Simulation summary

According to r²SCAN+D4, 1T-TiTe2 (P-3m1) has a mass density of 6.06 g/cm³ and a DOS at the Fermi level of 0.41 per eV per atom. In the lab, it shows a density of 6.26 g/cm³ (CdI2 type, X-ray diffraction).
According to r2SCAN, the (010) surface plane of barium strontium vanadium oxide (Ba6Sr4V6O25) (P1) has a surface energy of 0.66 J/m^2.
At the r²SCAN+U level, lutetium hafnium vanadium oxide (Lu3HfV4O12) (P2_1/m) (remark: the magnetic order is undecided) shows a magnetic moment per atom of 0.25 μB/atom.
According to HSEsol, Pb2PtHfSn2O12 (P2/c) has a formation energy per atom of -1.55 eV per atom.
According to r²SCAN+U, NiBO3 (R-3) has a mass density of 4.67 g/cm³ and an E_compound − E_competing phases of 75 meV atom⁻¹.
According to r2SCAN, intermetallic Y5Ni3 (Cmcm) has an elastic shear modulus of 21 GPa and a Young modulus of 55 GPa.
According to r2SCAN, lithium aluminum carbide (LiAlC) (P4/nmm) has a magnetic moment per atom of 0.00 μB/atom.
At the r2SCAN level, RaSiTeSe2 (Pnma) shows a formation energy per atom of -1.13 eV per atom.
According to r²SCAN+rVV10, ilmenite NaBiO3 has a formation energy per atom of -1.33 eV per atom.
At the r²SCAN+U level, potassium sodium molybdenum oxide (KNaMo3O10) (Pnma) shows an elastic shear modulus of 26 GPa and a Young modulus of 64 GPa.
According to PBEsol, the (107) surface plane of molybdenum carbide (MoC) (Immm) has an electron work function of 4.71 eV. Experiment gives MoC (phase not stated) a work function of 3.8 eV.
At the HSE06 level, potassium thallium zirconium fluoride (KTlZrF8) (C2/c) shows a magnetic moment per atom of 0.00 μB/atom.